Calculated properties

Formula & System & Theory & Remark & Result \\
\hline
dehydrated surface of amorphous SiO$_2$ bearing strained, exposed Si centers and 1.4 free OH groups per square nanometer & reaction SiHCl3 → SiCl3* + H*, 1.45 nm² surface unit cell, gas-phase pressure of 10 Pa & transition-state theory on r2SCAN+rVV10 & this method missed its lab check on sticking probabilities; one patch of a glass that a learned potential made; the slab has a lower form & Arrhenius activation energy at 250 °C, relative to the adsorbed state 0.66 eV; log10 of the prefactor of the reaction from the adsorbed state in s⁻¹ at 250 °C 11.6; decadic logarithm of the rate coefficient in s⁻¹ for reaction out of the adsorbed state at 250 °C 5.3; common logarithm of the rate coefficient for the reverse process (per second) at 250 °C -3.6; log10(r$_{fwd}$ / s⁻¹) per site at 250 °C, reverse reaction neglected -2.0 \\
dissociation of adsorbed CH$_3$N into adsorbed CH$_2$N and H on Mo(110) & - & harmonic transition-state theory on optB88-vdW//rev-vdW-DF2 & the same calculation in rev-vdW-DF2 missed its lab check on barriers & log10(k$_f$/s⁻¹) at 200 °C 7.6; log10(k$_f$/s⁻¹) at 300 °C 8.4; log10(k$_f$/s⁻¹) at 400 °C 9.0; log₁₀(k_−1/s⁻¹), reverse step, per site with θ = 1 for each reacting adsorbate, T = 300 °C 7.1 \\
amorphous indium-gallium oxide (1:5 In:Ga) & O atom (bonded to 1 In and 2 Ga; 3.01 Å from the defect) at an O vacancy holding one H (charge +1; as H on metal; the missing O was bonded to 1 In and 3 Ga; nearest metals Ga at 2.0 Å, In at 2.3 Å, Ga at 2.4 Å, Ga at 2.9 Å and In at 3.6 Å) & r2SCAN & such values missed their lab check; a learned potential made the glass & NQCC C_Q for ¹⁷O 5.40 MHz; EFG asymmetry parameter η 0.23 \\
clean RuAl(110) & surface Ru atom (bonded to H, 6 Al and 4 Ru; level with the adsorbate-free surface's top heavy atom) beside intact adsorbed Ru(EtCp)2, 1.00 nm⁻² coverage & PBEsol ΔSCF on r2SCAN+rVV10 geometries & its lab check passed, but had no case like this; partly dissociated, with a bond stretched by over 18%; its calibration, in a metal, may not carry over; at best metastable, as a reacted form is lower & Ru 3d5/2 core-level binding energy (CLBE, Fermi-level reference, aligned to one measured peak) 278.65 eV \\